Computed values

learned potential, on a structure that it relaxed and DFT didn't predicts that the (110) facet of tetragonal MgHgPb [P4mm, tetragonal] has a ΔE_O* (MLFF energy and relaxation, not DFT-relaxed) of -1.15 eV.